At the DFT (r2SCAN) level, NiRhAl2 (P4/mmm) shows a L* (CIELAB colour) of 69, a CIELAB a* of 6, a colour coordinate b* of 3 and a C* (CIELAB color) of 6.